Simulation summary

When a neutral O interstitial in Y6PtIn2 in P-62m (27-atom cell) is calculated with DFT-r2SCAN, the largest displacement of a host atom is 0.487 Å.

When a neutral hydrogen interstitial in tetragonal ZnScLa2 in P4mm (32 atoms per supercell) is calculated with DFT-r2SCAN, the largest displacement of a host atom is 0.135 Å.

We ran DFT-PBEsol on the neutral cobalt vacancy (site 1 of 2) in orthorhombic SnCo2Nb in Pmma (32 atoms per supercell) and found that its largest displacement of a host atom is 0.147 Å.

When a neutral boron interstitial in monoclinic Cu4Pd in C2/m (30 atoms per supercell) is calculated with DFT-r2SCAN, the largest displacement of a host atom is 0.131 Å.

We ran DFT-r2SCAN on the neutral yttrium self-interstitial in tetragonal Pt2RhY in P4/mmm (32 atoms per supercell) and found that its largest displacement of a host atom is 0.692 Å.

We ran DFT-r2SCAN on the neutral silicon self-interstitial in monoclinic Ge7Si5 in Pm (24 atoms per supercell) and found that its largest displacement of a host atom is 1.133 Å.

We ran DFT-r2SCAN on the neutral zinc self-interstitial in monoclinic Zn3Cd5Se8 in Cm (32 atoms per supercell) and found that its largest displacement of a host atom is 0.208 Å.

We ran DFT-r2SCAN on a neutral oxygen interstitial in tetragonal Cd2GeSe4 in I-4 (35 atoms per supercell) and found that its largest displacement of a host atom is 0.549 Å.

When the neutral fluorine self-interstitial in rhombohedral CsClF6 in R-3 (24 atoms per supercell) is calculated with DFT-HSE06, the largest displacement of a host atom is 1.119 Å.

When a neutral fluorine interstitial in rhombohedral Al3GaP2As2 in R3m (32 atoms per supercell) is calculated with DFT-r2SCAN, the largest displacement of a host atom is 0.461 Å.

We ran DFT-r2SCAN on a neutral O interstitial in Y2BiTe in R-3m (28-atom cell) and found that its largest displacement of a host atom is 0.424 Å.

When the neutral indium vacancy (site 5 of 5) in orthorhombic In8N3As5 in Pmm2 (32 atoms per supercell) is calculated with DFT-r2SCAN, the largest displacement of a host atom is 0.750 Å.